When SrCaNi₂Ag₂Si₄ [C222] is calculated with PBEsol, the ΔE_f is -0.41 eV per atom.

When CaZrNb₂B₈ [Immm] is calculated with PBEsol, the bulk modulus K is 238 GPa.

When Cd₂HgSeTe₂ [Cm] (applied [001]–[010] shear of +1.12%) is calculated with Stillinger-Weber (force field) (remark: without LO-TO splitting), the highest-frequency Γ mode without LO–TO splitting is 233 cm⁻¹.

We ran PBEsol on Cs₂CoRhS₄ [Imm2] and found that its ΔE_f is -0.72 eV per atom.

We ran r2SCAN on Zn3CdS4 [P-43m] and found that its ρ is 4.333 g/cm³, its mean nearest-neighbour distance is 2.369 Å, its a-axis lattice constant is 5.511 Å, its average bond length from Zn to its 4 closest atoms is 2.349 Å and its average bond length from Cd to its 4 closest atoms is 2.506 Å.

We ran optPBE-vdW on Be₂Hg₂Se₃S [Pm] and found that its bulk modulus K is 57 GPa.

When MgVO3 [Cmcm] (+1.6% biaxial strain in the (100) plane, other dimensions held) is calculated with PBEsol+U, the net spin moment is 0.20 μB/atom.

We ran LDA on Li2CdI4 [P-42m] (-1.2% biaxial strain in the (001) plane) and found that its calculated direct band gap is 2.345 eV.